Simulation summary

formula; system; method; remark; eff. coordination no., cation layer 1 from the higher-vacuum-level side; eff. coordination no., cation layer 2 from the higher-vacuum-level side; eff. coordination no., cation layer 3 from the higher-vacuum-level side; eff. coordination no., cation layer 4 from the higher-vacuum-level side; eff. coordination no., cation layer 5 from the higher-vacuum-level side; eff. coordination no., cation layer 6 from the higher-vacuum-level side
unsupported (110) nanosheet comprising 8 cationic layers of m-Hf₀.₅Zr₀.₅O₂ (P21/c); alternating Hf/Zr layers, coverage of 1 HCl per 38 Å² surface cell on each side; r2SCAN+rVV10; "not checked against measurements; sensitive to the arrangement of H"; 5.9; 6.7; 6.7; 6.7; 6.7; 6.7